{"compound": "aqueous-phase [Nb(C6H4O2)(C6H5O2)(OH)2(H2O)]", "system": "octahedral, singlet, ligand bound by 3 phenolic O, protonated at phenolic O; ligand, in any protonation state: catecholate", "method": "B3LYP-D4/C-PCM with 12 explicit outer waters", "average niobium–phenolic O bond length [Å]": 2.005, "d_avg(Nb–OH) [Å]": 1.903, "mean Nb–O(aqua) distance [Å]": 2.251, "number of hydrogen bonds donated to outer-sphere water molecules": 4, "number of solute–outer water hydrogen bonds with the solute as acceptor": 4}